DFT results

Task: estimate the DFT-HSE06 result for Fe2Ru5Si (Pbam) (remark: not the ground state).
Answer: volume 13.0 Å³ per atom

Q: What does DFT-PBEsol give for CsK2Cr3Te6 (C2/m) (spins alternating (001) planes)?
A: The volume is 29.2 Å³ per atom.